Simulation summary

At the HSE level, SrAs2Se3S (P1) shows an energy of mixing ΔE<sub>mix</sub> (reference states: SrAs<sub>2</sub>S<sub>4</sub> and SrAs<sub>2</sub>Se<sub>4</sub>, both in space group P1) of -11.74 meV/atom.